Calculated properties

| formula | symmetry | system | method | remark | result |
|---|---|---|---|---|---|
| PbSi | I-4m2 | on the lattice of PbGa | DFT-PBEsol | - | density of states N(E) averaged over approximately EF ± 0.2 eV 0.553 states/eV per atom; avg. Fermi velocity vF 10.78 10⁵ m/s |
| VSiC₂ | P6₃mc | - | PET-MAD-S 1.6 (machine-learned potential) | - | elastic constant C44 78.02 GPa; Voigt-Reuss-Hill Poisson ratio ν_VRH 0.291; longitudinal sound speed in the polycrystalline material 9.545 km/s; isotropic aggregate VS 5.186 km/s; Debye temperature from elastic constants 776.9 K |
| K₂NaCl₃ | P-3m1 | P-3m1 order with 17% unlike pairs | DFT-PBEsol | doubtful: it includes the strain energy of another functional's geometry | E_form -1.94 eV/atom |
| SnSi₅C₆ | P3m1 | +1.5% biaxial strain in the (10-10) plane | DFT (r2SCAN) | - | unit-cell parameter c 15.82 angstrom; density 3.980 g/cm³; mean nearest-neighbor separation 1.917 angstrom; minimum first-shell distance around Si 1.859 angstrom; distance from Si to its farthest first-shell neighbor 1.946 angstrom; ε⊥ (normal to the (10-10) plane) -0.492 % |